formula, case, functional, remark, result
"InGaZnO4 (amorphous, low density, 5.53 g/cm³)", "O atom (bonded to 1 In, 1 Ga and 1 Zn; to 1 In, 1 Ga and 2 Zn without the defect; 1.81 Å from the defect) at interstitial H (charge -1; as a hydroxyl; nearest metals Zn at 2.3 Å, In at 2.6 Å, Zn at 2.9 Å, In at 2.9 Å and Ga at 2.9 Å)", r2SCAN, "such values missed their lab check; a learned potential made the glass; metals trap two of the electrons, and in HSE06 such forms are almost never as stable as charge +1", ¹⁷O quadrupolar coupling constant C_Q -3.91 MHz; electric-field-gradient (EFG) asymmetry η 0.53
amorphous In-Ga-Zn oxide (In:Ga:Zn = 1:3:2), "O atom (bonded to 1 In, 2 Ga and 1 Zn at 1.84 to 2.41 Å), defect-free, quenched sample 2", r2SCAN with semicore states, such values missed their lab check; a learned potential made the glass, ¹⁷O quadrupolar coupling constant C_Q 4.14 MHz
amorphous In-Ga-Zn-O (In:Ga:Zn = 4:2:3), "O atom (bonded to 4 Zn; 3.32 Å from the defect) at an O vacancy (charge 0; the missing O was bonded to 1 In, 1 Ga and 1 Zn; nearest metals Ga at 1.5 Å, Zn at 1.6 Å, In at 2.1 Å, In at 3.2 Å and In at 3.4 Å)", r2SCAN, such values missed their lab check; a learned potential made the glass, ¹⁷O quadrupolar coupling constant C_Q -2.65 MHz; electric-field-gradient (EFG) asymmetry η 0.55
amorphous In-Ga-Zn oxide (In:Ga:Zn = 2:1:2), "O atom (bonded to 1 In, 1 Ga and 2 Zn; 3.11 Å from the defect) at an O vacancy holding one H (charge -1; as H on metal; the missing O was bonded to 2 In and 2 Zn; nearest metals Zn at 2.0 Å, In at 2.1 Å, In at 2.3 Å, Zn at 2.4 Å and Ga at 2.7 Å)", HSE06 on r2SCAN geometries, "such values missed their lab check; a learned potential made the glass; it may ionize in a larger cell; metals trap two of the electrons, and in HSE06 such forms are almost never as stable as charge +1", ¹⁷O quadrupolar coupling constant C_Q 2.05 MHz
amorphous In-Ga-Zn-O (In:Ga:Zn = 2:1:1), "O atom (bonded to 1 In, 1 Ga and 1 Zn; 3.53 Å from the defect) at an O vacancy holding one H (charge -1; as H on metal; the missing O was bonded to 1 In, 1 Ga and 1 Zn; nearest metals In at 2.2 Å, In at 2.6 Å, Ga at 3.3 Å, Zn at 3.6 Å and Ga at 3.8 Å)", HSE06 on r2SCAN geometries, "such values missed their lab check; a learned potential made the glass; it may ionize in a larger cell; metals trap two of the electrons, and in HSE06 such forms are almost never as stable as charge +1; includes a lasting rearrangement of the glass", ¹⁷O quadrupolar coupling constant C_Q 4.51 MHz
amorphous In-Ga-Zn oxide (In:Ga:Zn = 3:1:2), "O atom (bonded to 1 In and 2 Ga at 1.84 to 2.12 Å), defect-free, quenched sample 6", r2SCAN, such values missed their lab check; a learned potential made the glass, ¹⁷O quadrupolar coupling constant C_Q 5.17 MHz; electric-field-gradient (EFG) asymmetry η 0.36
In-Zn-O in the amorphous phase (In:Zn at. ratio 1:1), "O atom (bonded to 3 In; 1.50 Å from the defect) at interstitial H (charge +1; as a hydroxyl; nearest metals Zn at 2.2 Å, Zn at 2.4 Å, Zn at 2.5 Å, In at 2.6 Å and In at 2.7 Å)", LAK on r2SCAN geometries, such values missed their lab check; a learned potential made the glass; includes a lasting rearrangement of the glass, ¹⁷O quadrupolar coupling constant C_Q 3.68 MHz